Computed values

r2SCAN+rVV10 run on free-standing (010) slab of polar orthorhombic (Pca21) HfO2 with 6 cation layers, c-axis polarization, clean 2×1 cell, 2 substitutional La on Hf and 1 O vacancy per 53 Å² cell, dopants at mid-thickness (remark: not checked against measurements; includes the doped film's leaving its phase) finished: solution energy (hexagonal La2O3 consumed, monoclinic HfO2 formed) = -0.424 eV per La